DFT results

BEEF-vdW predicts that YAg2Si2 (#139) has a density of states within about 0.2 eV of the Fermi level of 0.219 states/eV per atom, a shear modulus (Hill average) of 52.13 GPa, a Young's modulus (Hill average) of 132.2 GPa, an elastic constant C11 of 148.7 GPa, an elastic constant C12 of 65.42 GPa and an elastic constant C13 of 66.58 GPa.
revTPSS predicts that ScRuZn2 (I4/mmm) (on the lattice of YRuZn2) has a density of states within about 0.2 eV of the Fermi level of 0.453 states/eV per atom and a mean Fermi velocity of 5.434 10⁵ m/s.
r²SCAN+D3(BJ) gives Ge3Sn (#12) a density of states within about 0.2 eV of the Fermi level of 0.015 states/eV per atom.
HSE gives SrAlZn2Ga (#44) a density of states within about 0.2 eV of the Fermi level of 0.298 states/eV per atom.
r²SCAN-L predicts that HfTaN (#65) has a density of states within about 0.2 eV of the Fermi level of 0.502 states/eV per atom.
LDA gives LaIrZn (#187) (ε_[1-100] = +1.6%, uniaxial) a density of states within about 0.2 eV of the Fermi level of 0.463 states/eV per atom, a mean Fermi velocity of 4.192 10⁵ m/s, an energy relative to the unstrained cell of 0.129 meV/atom and a uniaxial stress, positive in tension of -0.069 GPa.
mBEEF predicts that Cu4Sn (#87) has a density of states within about 0.2 eV of the Fermi level of 0.241 states/eV per atom.
r²SCAN+rVV10 gives ZrTe2 (#166) a density of states within about 0.2 eV of the Fermi level of 0.214 states/eV per atom and a mean Fermi velocity of 4.323 10⁵ m/s.
GGA-PBEsol gives TaWTiRu (F-43m) a density of states within about 0.2 eV of the Fermi level of 0.548 states/eV per atom, a mean Fermi velocity of 4.693 10⁵ m/s, a shear modulus (Hill average) of 84.58 GPa, a Young's modulus (Hill average) of 227.9 GPa, an elastic constant C11 of 388.9 GPa and an elastic constant C12 of 178.0 GPa.
HSEsol predicts that PdNiSn4 (#123) (2 GPa) has a density of states within about 0.2 eV of the Fermi level of 0.313 states/eV per atom.
r²SCAN gives Y2AsTe (#160) (fixed Sc2AsTe cell) a density of states within about 0.2 eV of the Fermi level of 0.451 states/eV per atom, a mean Fermi velocity of 4.304 10⁵ m/s, a Drude plasma energy (mean over directions) of 3.336 eV, a Drude plasma energy (in the basal plane) of 3.946 eV, a Drude plasma energy (along c) of 1.495 eV and a resistivity times mean free path, ρλ (mean over directions) of 21.41 10⁻¹⁶ Ω m².
HSE12s gives SrCdZnSi2 (#119) a density of states within about 0.2 eV of the Fermi level of 0.130 states/eV per atom.